When LaSSe (P21/c) is calculated with r2SCAN+rVV10, the bulk modulus is 74 GPa.